DFT results

At the r2SCAN level, monoclinic AgAuMo16 [C2/m] shows a mean distance between the molybdenum site and the 14 closest atoms of 2.921 Å.